Calculated properties

Q: What does transition-state theory on r2SCAN+rVV10 give for the reaction Ge-Se + H2 → Ge-H + H-Se of one molecule with one Ge-Se bond in non-crystalline GeSe (single typical bond, r = 2.38 Å, nearest neighbors 2 Se + 2 Ge for the attacked Ge and 2 Ge for the leaving Se, θ(Ge–Se–Ge) = 105°) (remark: not checked against measurements; a learned potential made the glass; other bonds change too; rough, as the saddle's unstable mode wasn't resolved; no tunnelling or back reaction)?
A: The log10 of the frequency factor in s⁻¹ at 900 °C, zero-point term included is 12.2.